Computed values

Q: What does r²SCAN+D4 give for NbV [Fd-3m]?
A: The largest atomic magnetic moment is 1.31 Bohr magnetons, the net magnetization is 0.00 T, the unsigned degree of spin polarisation at E_F is 0.00 % and the min(E_non-FM) − E_FM is -42.1 meV per magnetic atom.

Q: What does r2SCAN meta-GGA give for Mg4CrS5 [C2/m]?
A: The largest atomic magnetic moment is 3.44 Bohr magnetons, the net magnetization is 0.00 T and the min(E_non-FM) − E_FM is -16 meV per magnetic atom.